Calculated properties

When TbRh3In2 in P-3m1 is calculated with DFT (r2SCAN), the volume is 17.5 Å³/atom. We ran hybrid DFT (HSE06) on BiTaO4 (bismuth tantalate) in Pnna and found that its calculated band gap is 4.54 eV. In the lab, BiTaO4 (phase not stated) shows a band gap of 2.7 eV.